GaIn7P5Sb3 in R3m, +1.5% (0001) biaxial strain
functional: r²SCAN
volume: 29.0 Å³ per atom